According to DFT (r2SCAN), a neutral missing Mo atom (site 3 of 4) in TiMo₂SiC₄ (space group P3m1, no. 156) (calculated in a cell of 48 atoms) has a near-Fermi-level density of states (DOS, window half-width ≈ 0.4 eV) of 0.332 states/eV per atom.
According to DFT (PBEsol), a neutral Mo-on-P antisite in molybdenum phosphide (MoP) (space group P3m1, no. 156) (biaxially strained by +2.4% in the (0001) plane, cell of 36 atoms) has a near-Fermi-level density of states (DOS, window half-width ≈ 0.4 eV) of 0.454 states/eV per atom.
At the DFT (r2SCAN) level, TaSi₄C₅ (space group P3m1, no. 156) shows a near-Fermi-level density of states (DOS, window half-width ≈ 0.4 eV) of 0.188 states/eV per atom.
According to DFT (PBE), Li₄Pt₄ZnGa₇ (space group Immm, no. 71) (closely spaced impurity pair) (remark: doubtful) has a near-Fermi-level density of states (DOS, window half-width ≈ 0.4 eV) of 0.247 states/eV per atom.
According to DFT (PBEsol), palladium (Pd) (space group Fm3̄m, no. 225) has a near-Fermi-level density of states (DOS, window half-width ≈ 0.4 eV) of 1.616 states/eV per atom.
At the DFT (PBEsol) level, a neutral missing Pt atom in Cr3Si-type Mo₃Pt (calculated in a cell of 32 atoms) shows a near-Fermi-level density of states (DOS, window half-width ≈ 0.4 eV) of 0.954 states/eV per atom.
At the DFT (LDA) level, Si₇C (space group R3, no. 146) (remark: doubtful) shows a near-Fermi-level density of states (DOS, window half-width ≈ 0.4 eV) of 0.145 states/eV per atom.
According to revTPSS, a neutral Ti-on-Ru antisite in CsCl-type TiRu (calculated in a cell of 32 atoms) has a near-Fermi-level density of states (DOS, window half-width ≈ 0.4 eV) of 0.473 states/eV per atom.
At the PBE+D3 level, Cd substituting for Hg (1-fold site) in Hg2Ga2Se3Te (space group P3m1) (12.5% Cd) shows a near-Fermi-level density of states (DOS, window half-width ≈ 0.4 eV) of 0.432 states/eV per atom.
At the DFT (r2SCAN) level, In substituting for Si (site 1 of 5) in Co2Ni2Si7Ge (space group Fmm2) (1 in 14) shows a near-Fermi-level density of states (DOS, window half-width ≈ 0.4 eV) of 0.223 states/eV per atom.
At the DFT (PBEsol) level, Pt₈Ge₃Si₅ (space group Pm, no. 6) shows a near-Fermi-level density of states (DOS, window half-width ≈ 0.4 eV) of 0.273 states/eV per atom.
At the DFT (LDA) level, B substituting for C in Si3C (space group P3m1) (1 in 9) shows a near-Fermi-level density of states (DOS, window half-width ≈ 0.4 eV) of 0.191 states/eV per atom.
According to DFT (r2SCAN), vanadium incorporated on the W sublattice (next to 1 Ge and 9 Si) in W₃GeSi₅ (space group Fmm2, no. 42) (sublattice concentration 1/9) (remark: doubtful) has a near-Fermi-level density of states (DOS, window half-width ≈ 0.4 eV) of 0.169 states/eV per atom.
According to PBE+D4, a sheet of Ca2CuO2Br2 (remark: doubtful) has a near-Fermi-level density of states (DOS, window half-width ≈ 0.4 eV) of 0.113 states/eV per atom.
According to rSCAN, Ir₄Pd₂ZnCuB₄ (space group P1, no. 1) has a near-Fermi-level density of states (DOS, window half-width ≈ 0.4 eV) of 0.305 states/eV per atom.
According to DFT (PBEsol), V substituting for Si (site 6 of 6) in Si6CGe5 (space group P3m1) (1 in 18) has a near-Fermi-level density of states (DOS, window half-width ≈ 0.4 eV) of 0.163 states/eV per atom, a spin polarisation in the vicinity of the Fermi level of 33.58 %, a total spin moment m_s of the cell of 1.218 μB and a maximum site-projected spin moment of 1.138 μB.
According to DFT (r2SCAN), Cd incorporated on the Al sublattice (site 2 of 3) in WAl₅ (space group P6₃22, no. 182) (sublattice concentration 1/30) has a near-Fermi-level density of states (DOS, window half-width ≈ 0.4 eV) of 0.171 states/eV per atom.
According to WC, Zn substituting for Al in AlBNSb (space group R3m) (25% Zn) (remark: doubtful) has a near-Fermi-level density of states (DOS, window half-width ≈ 0.4 eV) of 0.109 states/eV per atom.
At the DFT (r2SCAN) level, fluorite-type PtSn2 (space group Fm-3m) shows a near-Fermi-level density of states (DOS, window half-width ≈ 0.4 eV) of 0.301 states/eV per atom.
According to SCAN, In incorporated on the Si sublattice (10-fold site) in TiTaGe₂Si₂ (space group C2, no. 5) (25% In doping) has a near-Fermi-level density of states (DOS, window half-width ≈ 0.4 eV) of 0.289 states/eV per atom.
At the DFT (PBE) level, Pb2NbTiO6 (space group Pmm2) shows a near-Fermi-level density of states (DOS, window half-width ≈ 0.4 eV) of 0.245 states/eV per atom.
At the DFT (LDA) level, an ultrathin sheet of TaMoSe₄ shows a near-Fermi-level density of states (DOS, window half-width ≈ 0.4 eV) of 0.568 states/eV per atom.
At the DFT (PBE) level, Ni incorporated on the Si sublattice (next to 6 Co, 1 Pt and 6 Si) in Co₃PtSi₄ (space group R3, no. 146) (12.5% Ni doping) shows a near-Fermi-level density of states (DOS, window half-width ≈ 0.4 eV) of 0.565 states/eV per atom, a spin polarisation in the vicinity of the Fermi level of -16.05 %, a total spin moment m_s of the cell of 1.327 μB and a maximum site-projected spin moment of 0.217 μB.
According to DFT (PBE), CoPd₃Ag₅Sn₃ (space group P3m1, no. 156) has a near-Fermi-level density of states (DOS, window half-width ≈ 0.4 eV) of 0.564 states/eV per atom, a spin polarisation in the vicinity of the Fermi level of -46.19 % and a maximum site-projected spin moment of 1.740 μB.
According to DFT (PBE), AgTe3 (space group Im-3m) (remark: doubtful) has a near-Fermi-level density of states (DOS, window half-width ≈ 0.4 eV) of 0.448 states/eV per atom.
According to DFT (PBEsol), Cl incorporated on the C sublattice (next to 2 Nb and 4 Ta) in TaNbC (space group P2/m, no. 10) (doped with 25% Cl, biaxially strained by +1% in the (001) plane ({10-10} in parent hexagonal indices)) has a near-Fermi-level density of states (DOS, window half-width ≈ 0.4 eV) of 0.492 states/eV per atom.
At the DFT (PBE) level, MnZnS₂ (space group P4/mmm, no. 123) shows a near-Fermi-level density of states (DOS, window half-width ≈ 0.4 eV) of 0.231 states/eV per atom, a spin polarisation in the vicinity of the Fermi level of 15.26 %, a maximum phonon frequency at Γ (simulation cell) of 285.7 cm⁻¹, a maximum site-projected spin moment of 4.433 μB and a formation energy referenced to the Fm3̄m phases of MnS and ZnS of -9.345 meV per atom.
According to optB88-vdW, Hf₂TiN₃ (space group Immm, no. 71) has a near-Fermi-level density of states (DOS, window half-width ≈ 0.4 eV) of 0.367 states/eV per atom.
According to DFT (LDA), Ga incorporated on the Zn sublattice in Zn₂Al₅ (space group C2/m, no. 12) (sublattice concentration 1/10) (remark: doubtful) has a near-Fermi-level density of states (DOS, window half-width ≈ 0.4 eV) of 0.358 states/eV per atom.
According to DFT (PBE), a neutral Au vacancy in PdAu (space group R-3m) (32-atom cell) (remark: doubtful) has a near-Fermi-level density of states (DOS, window half-width ≈ 0.4 eV) of 0.660 states/eV per atom.
At the DFT (LDA) level, Sb incorporated on the Ge sublattice (5-fold site) in LaIrGe₃ (space group I4mm, no. 107) (sublattice concentration 1/15) shows a near-Fermi-level density of states (DOS, window half-width ≈ 0.4 eV) of 0.338 states/eV per atom.
At the DFT (PBEsol) level, RuPtO₄ (space group Cmmm, no. 65) shows a near-Fermi-level density of states (DOS, window half-width ≈ 0.4 eV) of 0.546 states/eV per atom.